Calculations on InAlScYN4 (Pmm2) with GGA-PBEsol yield a cell volume per atom of 11.6 Å3/atom.